First-principles data

| crystal | system | theory | remark | stable charge with the Fermi level at the VBM of Si [e] | stable charge with the Fermi level at the CBM of Si [e] |
|---|---|---|---|---|---|
| N on Si's site near the interface of SiO2 on Si(001) (model 3) | depth in Si = 7.3 Å, relative to interface 1 | TASK | one site in one model; shallow levels aren't counted | 0.00 | -1 |